Simulation summary

aqueous [V(C2H5O7P2)(OH)(H2O)3]⁻, octahedral, triplet, ligand bound by 2 phosphoryl O, protonated at alcohol O and phosphoryl O; ligand, in any protonation state: 1-hydroxyethane-1,1-diphosphonate / B3LYP-D4/C-PCM with no outer waters / shortest V–O(phosphoryl) bond length 1.943 Å / longest V–phosphoryl O bond length 2.073 Å / V–O(hydroxo) bond length 1.860 Å / shortest V–O(aqua) bond length 2.106 Å / maximum V–O distance to coordinated water 2.146 Å